Computed values

Crystal  Case  Method  Remark  Result
amorphous Ga-Zn oxide (Ga:Zn = 1:1)  Zn atom (neighbours O at 1.91, 2.01 and 2.06 Å; H at 1.64 Å; nearest metal Zn at 2.87 Å; 1.64 Å from the defect) at an O vacancy holding one H (charge -1; as H on metal; the missing O was bonded to 2 Ga and 1 Zn; nearest metals Ga at 1.4 Å, Ga at 2.0 Å, Zn at 2.0 Å, Ga at 3.3 Å and Ga at 3.5 Å)  DFT (r2SCAN)  not checked against measurements; a learned potential made the glass; metals trap two of the electrons; includes a lasting rearrangement of the glass; without the cell's charged background, about 0.2 eV higher per unit of positive charge; with the core hole its sign may differ  initial-state Zn 1s binding energy relative to the average for zinc in the defect-free film 0.59 eV; initial-state Zn 1s core-level shift (CLS) from the same atom's binding energy in the pristine structure 0.56 eV
amorphous In-Ga-Zn oxide (In:Ga:Zn = 3:2:1)  mean spectrum of 8 random O atoms, defect-free, quenched sample 3, 1 eV broadening, energy scale calibrated to ZnO's measured peak  LAK with a full core hole on r2SCAN geometries  not checked against measurements; a learned potential made the glass  O K-edge absorption cross section at the 1st of 2 peaks 0.91 Mb; O K-edge absorption cross section at the 2nd of 2 peaks 0.75 Mb